DFT results

At the HSE06 hybrid DFT level, C substituting for Si near the SiO₂/4H-SiC interfaces on the (0001) and (000-1) faces, model 3 (3-C, 1-O bonded site 0.8 Å into 4H-SiC from interface 1, Si face (0001) against SiO₂) (remark: one site in one model; this method missed its lab check) shows an isotropic C-13 hyperfine coupling of the atom with the most spin (charge state +1) of 89.7 MHz.